Computed values

Sc2BiS(11-20) surface (No. 166), film 5.7 angstroms in thickness; rev-vdW-DF2 (remark: doubtful: it includes the strain energy of another functional's geometry); surface energy per unit area 1.02 J m⁻²
MoAl(1 0 0) surface (No. 129), film 8.0 angstroms in thickness; WC (remark: doubtful: it includes the strain energy of another functional's geometry); surface energy per unit area 2.78 J m⁻²
In2AlNP2(0 1 0) surface (No. 44), film 5.9 angstroms in thickness; PBEsol; surface energy per unit area 0.95 J m⁻²
Mg4ZrZn5 (P4/mmm), (110) surface, 9.1 Å film; LDA (VWN) (remark: doubtful: it includes the strain energy of another functional's geometry); surface energy per unit area 1.09 J m⁻²
V5Se4(1 1 0) surface (No. 87), film 6.5 angstroms in thickness; r²SCAN (remark: doubtful); surface energy per unit area 0.36 J m⁻²
TiV5 (Cmmm), (100) surface, 8.6 Å film; MEAM (force field); surface energy per unit area 2.19 J m⁻²
Sc3Au2Cu(1 1 0) surface (No. 123), film 11.7 angstroms in thickness; r2SCAN+rVV10+SOC (remark: doubtful: it includes the strain energy of another functional's geometry); surface energy per unit area 1.49 J m⁻²
Sc6MnAs2(10-10) surface (No. 189), film 6.2 angstroms in thickness; r²SCAN; surface energy per unit area 1.13 J m⁻²
RaCd2P2(1 0 0) surface (No. 139), film 8.5 angstroms in thickness; PET-MAD-S 1.6 (machine-learned potential); surface energy per unit area 0.74 J m⁻²
Ga4Al2AsSb5(1 0 0) surface (No. 5), film 12.8 angstroms in thickness; r²SCAN; surface energy per unit area 0.61 J m⁻²
Cs2NbSeCl5(1 0 0) surface (No. 107), film 3.6 angstroms in thickness; GAM; surface energy per unit area 0.13 J m⁻²
In3AsSSe2(1 0 0) surface (No. 31), film 10.3 angstroms in thickness; HSE06; surface energy per unit area 0.37 J m⁻²
NbMoN(11-20) surface (No. 156), film 6.2 angstroms in thickness; PBEsol; surface energy per unit area 2.54 J m⁻²
BaRh2Sn(10-10) surface (No. 194), film 11.8 angstroms in thickness; r2SCAN+SOC (remark: doubtful: it includes the strain energy of another functional's geometry); surface energy per unit area 1.29 J m⁻²
Ir3Zn(1 0 0) surface (No. 44), film 6.8 angstroms in thickness; PET-OMat-S (machine-learned potential); surface energy per unit area 2.40 J m⁻²
SnSe3(1 0 0) surface (No. 11), film 11.1 angstroms in thickness; PET-MAD-S 1.6 (machine-learned potential); surface energy per unit area 0.13 J m⁻²